- Nd4MgRu in #216: r2SCAN meta-GGA Ru quadrupolar coupling magnitude 74.8 MHz, highest Ru NQR frequency 22.4 MHz